Computed values

When a slab model of the orthorhombic Pca21 Hf₀.₅Zr₀.₅O₂ (011) surface (free-standing, 6 cation layers) (polar axis c, Hf and Zr in alternate planes, with 1 × (OH⁻ added on the positive face and H⁺ added on the negative face) per 37 Å² cell) is calculated with r²SCAN+rVV10 (remark: not checked against measurements; sensitive to the arrangement of H), the vacuum level at the polarization's positive face minus that at its negative face is 1.10 eV and the change in ionisation energy from the bare film (from the bulk band edge, mean of both faces) is -0.15 eV.